First-principles data

- BaMn2PAs in I4mm: MACE-MPA-0 (machine-learned potential) bulk elastic modulus 80 GPa
- Sc3NiAl3Si2 in P-62m, (10-10) surface, 11.3 Å film: HSE (remark: doubtful: it includes the strain energy of another functional's geometry) γ_surf 1.40 J/m^2
- In2GeSTe2 in P3m1: HSE computed band gap 0.00 eV
- lanthanum niobium manganese germanide (LaNbMnGe2) in I-4m2: GGA-PBEsol mean atomic volume 19.2 Å^3/atom
- Zr-In compound Zr2In in P63/mmc, (11-20) surface, d_slab = 10.0 Å: vdW-DF3-opt1 electron work function 4.32 eV
- Pd-In compound Pd3In in Pm-3m, Pb incorporated on the Pd sublattice, 1-in-24 replacement: HSE substitution energy E_sub -0.67 eV
- Sn5BiSe6 in C2/m: DFT-LDA density of states within about 0.4 eV of the Fermi energy 0.298 states/eV per atom
- lanthanum tin oxide (La4Sn2O) in I4/mmm, (100) surface, d_slab = 7.2 Å: GGA-PBEsol computed band gap 0.00 eV
- Ir-Zn-Ga compound Ir2Zn2Ga in P4/mbm, In incorporated on the Zn sublattice, 1-in-12 replacement: r²SCAN substitution energy E_sub 0.25 eV
- Zr5NO2, (110) film, about 10 Å thick (on the ordered crystal's own axes): GGA-PBEsol density of states within about 0.2 eV of the Fermi energy 0.684 states/eV per atom
- SnSbO2Cl in Cmcm: r²SCAN (remark: doubtful: it includes the strain energy of another functional's geometry) formation enthalpy -1.36 eV/atom
- Cs2SiH6(110) in Fm-3m, d_slab = 11.8 Å: HSE γ_surf 0.17 J/m^2
- Zr5Rh4Cu in P4/mmm, (110) surface, 9.3 Å film: HISS electron work function 3.89 eV
- AgAsO3 in C2/m, (110) surface, 12.2 Å film: r²SCAN VBM depth below vacuum 6.40 eV
- ZrCuSn in P31m, neutral Cu-on-Zr antisite, 27-atom cell: r²SCAN mean outward NN displacement Δr around the defect -0.007 Å, maximum host-atom displacement 0.168 Å
- copper indium silicide (Cu6InSi) in Pmm2, neutral Cu-on-Si antisite defect, periodic cell with 32 atoms: r²SCAN mean outward NN displacement Δr around the defect 0.015 Å, maximum host-atom displacement 0.046 Å
- Sn5S8Se2 in P-3m1: r²SCAN+D3(BJ) lattice parameter a 3.693 Å, c 30.02 Å
- cesium lithium thallium chloride (Cs2LiTlCl6) in Fm-3m, Pb incorporated on the Li sublattice, 1-in-4 replacement: HSE computed HOMO-LUMO gap 0.000 eV
- rubidium chromium selenide (RbCrSe2) in R3m, (11-20) surface, d_slab = 3.8 Å: r²SCAN maximum site-projected spin moment 3.237 μ_B
- Cr-Cu-Al compound CrCuAl2 in P4/mmm, Ni incorporated on the Cr sublattice, 1-in-8 replacement: HSE (remark: doubtful) substitution energy E_sub -0.85 eV
- Fe-Ni compound Fe5Ni7 in C2/m, (100) surface, d_slab = 10.5 Å: r²SCAN electron work function 4.61 eV
- Tl2GeF6(11-20) in P-3m1, d_slab = 8.7 Å: HSE computed smallest valence-to-conduction band gap at the same k-point 5.896 eV
- MgCd7Se3Te5 in Cm: r²SCAN+D3(BJ) computed largest E_g near the Fermi energy 1.221 eV, computed HOMO-LUMO gap 1.221 eV
- Sc-Hf-Ag compound ScHfAg4 in P4/mmm, (110) surface, d_slab = 9.9 Å: HSE (remark: doubtful: it includes the strain energy of another functional's geometry) γ_surf 1.32 J/m^2
- magnesium lead sulfide (MgPb3S4) in R-3m: PET-OMAD-S (machine-learned potential) (remark: without LO-TO splitting) top zone-centre optical mode 278 1/cm
- bismuth sulfide (Bi2S3) in P-1, neutral S monovacancy (2-fold site), supercell size: 30 atoms, chemical potential limit: Bi-rich: r²SCAN+D3(BJ) E_form 1.05 eV
- Hg2SiTe4 in I-4, Al incorporated on the Si sublattice, 1-in-5 replacement: DFT-LDA substitution energy E_sub -0.61 eV
- iridium platinum antimonide (IrPt3Sb8) in R-3, neutral Pt monovacancy, pure-element reservoirs, 24-atom supercell: GGA-PBEsol E_form 3.20 eV
- stannite Cu2ZnSnS4: r²SCANh computed largest E_g near the Fermi energy 1.079 eV, computed HOMO-LUMO gap 1.079 eV
- lanthanum nickel arsenide (LaNiAs2) in P4/nmm: PBEsol+DMFT largest persistent d-electron local moment in the paramagnet 0.111 μ_B, largest equal-time local magnetic moment of any d shell 1.010 μ_B, quasiparticle mass enhancement 1/Z 1.230
- nickel boride (Ni2B) in I4/mcm, In incorporated on the B sublattice, 1-in-8 replacement: r²SCAN+SOC substitution energy E_sub 4.03 eV
- indium gallium phosphide (In2GaP3) in Cm: r²SCAN computed largest E_g near the Fermi energy 1.165 eV, computed HOMO-LUMO gap 1.165 eV